First-principles data

ThMn12-type TiBe$_{12}$, r2SCAN structure
functional: DFT-PBEsol
v$_F$ (Fermi-surface average): 6.23 ×10⁵ m/s

TS3 for H$_2$SO$_4$-assisted Si–N hydrolysis of SiF$_3$-N(SiH$_3$)$_2$ (Si3N4 cluster model) in water, 3 further explicit waters, etchant at 1 mol/L, its parts already together, associative path; at this point: Si-O forms
functional: B3LYP-D4/C-PCM
Si–N distance to the leaving group: 1.961 Å
imaginary-mode frequency ν$_i$ (magnitude): 78 cm⁻¹
forming Si–O bond distance: 3.016 Å
∠(incoming group···central atom–leaving group): 86 °

hydroxylated m-HfO$_2$($\bar{1}$11) with 2.3 terminal and 2.3 bridging OH groups per nm², reaction O-H* + GaEt3 → O-GaEt2* + C2H6 (first ligand exchange), 1.31 nm² cell
functional: rev-vdW-DF2//r2SCAN+rVV10
remark: not checked against measurements
adsorption energy before reaction (negative if bound): -1.24 eV
energy of the separated products relative to the separated reactants, at the best site found: -2.19 eV

underdense amorphous InGaZnO$_4$ of density 4.75 g/cm³, Zn atom (bonded to 3 O at 1.84 to 1.98 Å), defect-free, quenched sample 5
functional: DFT-r2SCAN
remark: such values missed their lab check; a learned potential made the glass
⁶⁷Zn quadrupole coupling C_Q (eQV_zz/h): 48.9 MHz
quadrupolar asymmetry: 0.67

aqueous conversion of [Fe(C6H5O7)(H2O)3]⁻ (octahedral, quintet, ligand bound by 1 alcohol OH and 2 carboxyl O, protonated at coordinated alcohol O) to [Fe(C6H5O7)(H2O)2]⁻ (trigonal bipyramidal, quintet, ligand bound by 1 alcohol OH and 2 carboxyl O, protonated at coordinated alcohol O), balanced by liquid water; ligand, in any protonation state: citrate
functional: ωB97M-V/SMD//B3LYP-D4 with no outer waters
remark: not checked against measurements
change in standard Gibbs free energy at 25 °C: 16.8 kJ/mol

SiCl$_2$F$_2$ adsorbed on Si-terminated TiSi$_2$(111) (Strukturbericht C54)
functional: r2SCAN+rVV10//rev-vdW-DF2
remark: the same calculation in rev-vdW-DF2 missed its lab check
binding energy to the surface (negative if bound): -0.33 eV
formation energy relative to HF(g), SiH$_4$(g), HCl(g) and H$_2$(g): -4.75 eV

reaction Al(CH3CH(CH2)CH3)(acac)* → Al(CH3CH(CH2)CH3)* + acac* on Al-terminated θ-CuAl2(001), acac: acetylacetonate
functional: harmonic transition-state theory on rev-vdW-DF2
remark: this method missed its lab check on barriers; DFT didn't follow the whole path
log10(k$_f$/s⁻¹) at 200 °C: 3.8
log10(k$_f$/s⁻¹) at 300 °C: 5.4
log10(k$_f$/s⁻¹) at 400 °C: 6.6

bare bixbyite In2O3(111), C atom (in C2H3O2; bonded to 3 H and C) of reacted acetic acid (split into C2H3O2 (on In) and H (on O)), coverage 0.56 per nm²
functional: r2SCAN ΔSCF on r2SCAN+rVV10 geometries
remark: not checked against measurements; other products may be lower
C 1s XPS chemical shift referenced to the C atom bonded to C and 3 H in the free AcOH molecule: -0.84 eV
ΔBE_initial-state(C 1s) vs. C bonded to 3 H and C in AcOH(g): 0.38 eV
C 1s BE shift due to final-state effects (ref. C bound to 3 H and C in AcOH vapour): -1.22 eV